DFT results

* C54 TiSi2 in Fddd, (111) surface: the study of adsorption in HSE06 (starting from r²SCAN's structures) Ead of O using HSE06 -0.713 eV
* Sc₅Si₆ (scandium silicide) in Cmmm, (101) face: DFT-r2SCAN surface energy γ 1.22 J/m^2